Calculated properties

Task: estimate the HSE06 ΔSCF on r2SCAN+rVV10 geometries result for a Cl atom (bonded to Zr; one of 4 alike) of intact adsorbed ZrCl4 on amorphous SiO2 with 4.1 OH per nm² (coverage 0.69 per nm²) (remark: its lab check passed, but had no case like this; one small patch, and a learned potential made the glass; the surface is metastable, as it has a lower form).
Answer: Cl 2p3/2 core-level binding energy (CLBE, from the surface's pre-adsorption vacuum level, aligned to one measured peak) 204.10 eV

Task: estimate the B2GP-PLYP-D3(BJ)//ωB97X-D3(BJ) result for the gas-phase ion-pair formation e⁻ + GeClBr3 → GeClBr2⁺ + Br⁻ + e⁻ (remark: not checked against measurements).
Answer: 0 K thermochemical limit for the reaction 8.06 eV

Q: What does rev-vdW-DF2 give for Ge substituting for one Si atom at a depth of 4.5 Å in Si-terminated IrSi(011) (crystal axes b, a, c in order of increasing length)?
A: The z(Ge) − z(top atoms of clean surface) is -4.47 Å, the displacement Δr of Ge from its nominal lattice site is 0.24 Å, the distance from the germanium atom to its nearest iridium neighbor is 2.47 Å, the distance from the germanium atom to its nearest silicon neighbor is 2.79 Å, the Bader charge of the germanium atom is 0.56 e and the max. host atom displacement is 0.32 Å.

Task: estimate the rev-vdW-DF2 result for CH₂CH* → CH₂* + CH* on Ru(0001) (remark: this method missed its lab check).
Answer: activation energy (E_a) relative to the adsorbed reactant state 0.96 eV

Task: estimate the HSE06-D3//r2SCAN+rVV10 result for atomic N adsorbed on bare wurtzite ZnO(10-10) (surface concentration 0.75E14 cm-2) (remark: not checked against measurements; a bond of the surface opens).
Answer: energy of adsorption, negative when adsorption is favorable -1.83 eV and energy of adsorption from half an isolated N₂ molecule 3.08 eV

Q: What does HISS give for a P_C-V_Si pair in 4H-SiC (hk configuration, Si(h) and C(k) sites, total magnetic moment 1 μ_B for q = 0 and 0 μ_B for q = -1) (remark: the same atoms are lower as another defect; the spin is unsure; it has rearranged away from the named sites; one charge would lose its carrier to a band; one vibration describes it poorly; such values missed their lab check)?
A: The HR factor, q = 0, starting at the q = -1 geometry is 50, the effective harmonic phonon energy of the q = 0 potential energy curve in the 0/-1 configuration coordinate diagram is 42 meV and the effective harmonic phonon energy of the q = -1 potential energy curve in the 0/-1 configuration coordinate diagram is 39 meV.

Q: What does HSE06 give for a B_Ga-Hᵢ pair in wurtzite GaN (P6₃mc) (lowest formation energy configuration for each q) (remark: not checked against measurements)?
A: The hydrostatic strain-induced shift in formation energy for charge state q = +1 at ΔV/V = -1.5%, with E_F at the valence band maximum is -91 meV, the hydrostatic strain-induced shift in formation energy for charge state q = +1 at ΔV/V = +1.5%, with E_F at the valence band maximum is 84 meV, the ΔE_form (-2% biaxial strain, (001) plane, q = +1, E_F at VBM) is -36 meV, the ΔE_form (+2% biaxial strain, (001) plane, q = +1, E_F at VBM) is 113 meV, the formation enthalpy change of the defect in charge state +1 with uniaxial loading along [100] to -1% strain, preferred orientation, Fermi energy at the valence-band edge is -49 meV and the formation enthalpy change of the defect in charge state +1 with uniaxial loading along [100] to +1% strain, preferred orientation, Fermi energy at the valence-band edge is -9 meV.

Q: What does HSE06 give for N-decorated O vacancy near the interface of amorphous Al₂O₃ on amorphous InGaZnO₄ (z = 5.1 Å into amorphous Al₂O₃, with z = 0 at interface 1) (remark: one site in one model)?
A: The net spin magnetic moment in charge state 0 is 1 Bohr magnetons, the closest-neighbor bond length of the N atom, to Al, charge state 0 is 1.845 Å, the IAO charge of the N atom, charge state 0 is -0.77 e and the Hirshfeld spin population of the most spin-polarized atom, N, charge state 0 is 0.71 Bohr magnetons.